| formula | symmetry | method | result |
|---|---|---|---|
| Ti2Pd6Pt | No. 12 | r²SCAN | elastic constant (C46) 6.0 GPa |
| CoNi5Zn4 | No. 123 | r²SCAN | elastic constant (C11) 284 GPa; elastic constant (C12) 89.0 GPa; elastic constant (C13) 160 GPa; elastic constant (C33) 213 GPa; elastic constant (C44) 124 GPa; elastic constant (C66) 62.5 GPa |
| FePt6In | No. 123 | r²SCAN | elastic constant (C11) 307 GPa; elastic constant (C12) 200 GPa; elastic constant (C13) 192 GPa; elastic constant (C33) 308 GPa; elastic constant (C44) 89.7 GPa; elastic constant (C66) 100 GPa |
| TiBi2 | Fddd | r²SCAN | elastic constant (C44) 33.5 GPa; elastic constant (C55) 55.1 GPa; elastic constant (C66) 32.1 GPa |
| CuCrTaS4 | No. 74 | r²SCAN | elastic constant (C44) 45.6 GPa; elastic constant (C55) 46.1 GPa; elastic constant (C66) 37.0 GPa |
| V3O5F | No. 31 | r2SCAN+U | elastic constant (C11) 363 GPa; elastic constant (C12) 145 GPa; elastic constant (C13) 146 GPa; elastic constant (C22) 240 GPa; elastic constant (C23) 143 GPa; elastic constant (C33) 248 GPa |
| double perovskite Cs2NaFeCl6 | Fm-3m | r2SCAN+U+rVV10 | elastic constant (C11) 51.0 GPa; elastic constant (C12) 14.9 GPa; elastic constant (C44) 14.8 GPa |
| cubic GaV4Se8 | - | r²SCAN | elastic constant (C11) 115 GPa; elastic constant (C12) 45.2 GPa; elastic constant (C44) 48.5 GPa |
| Sn3BiAs4 | Cmmm | r2SCAN+rVV10 | elastic constant (C11) 125 GPa; elastic constant (C12) 29.6 GPa; elastic constant (C13) 67.2 GPa; elastic constant (C22) 164 GPa; elastic constant (C23) 28.6 GPa; elastic constant (C33) 123 GPa |
| AgAu14Al | P4/mmm | r²SCAN | elastic constant (C11) 177 GPa; elastic constant (C12) 130 GPa; elastic constant (C13) 145 GPa; elastic constant (C33) 163 GPa; elastic constant (C44) 25.8 GPa; elastic constant (C66) 8.8 GPa |
| SrIr2CuGa4 | No. 166 | r²SCAN | elastic constant (C11) 192 GPa; elastic constant (C12) 99.6 GPa; elastic constant (C13) 42.6 GPa; elastic constant (C33) 106 GPa; elastic constant (C44) 33.5 GPa; elastic constant (C14) -27.4 GPa |
| Nd(IO3)3 | P21/c | r²SCAN | elastic constant (C44) 26.8 GPa; elastic constant (C55) 33.2 GPa; elastic constant (C66) 18.2 GPa; elastic constant (C15) 7.0 GPa; elastic constant (C25) 0.9 GPa; elastic constant (C35) 1.4 GPa |